Simulation summary

With LDA, we obtain for TaTi$_{3}$P$_{2}$ (space group I4mm) a calculated energy gap of 0.0 eV.
Calculations on lead(II) sulfide (space group Cmcm) (at p = 4 GPa) with RS-DDH yield an optical transition energy (median) of 3.569 eV.
Calculations on Ir$_{2}$CoPdSi$_{2}$ (space group P3m1) (biaxially strained by -3% in the (0001) plane) with r²SCAN yield a near-Fermi-level density of states (DOS, window half-width ≈ 0.4 eV) of 0.508 states/eV per atom, a spin polarisation near the Fermi level of -31.70 %, a highest spin moment of any atom of 1.759 μ_B, an energy difference ΔE with respect to the unstrained lattice of 26.55 meV per atom and an average of the two in-plane principal stresses (tension taken as positive) of -9.988 GPa.
With PBEsol, we obtain for Co$_{8}$RuIr (space group P3m1) a formation energy from the elements of 0.1 eV atom⁻¹.